Calculated properties

1. PbSbF5 [#8]: PBE0 magnetic moment 0.00 μ_B/atom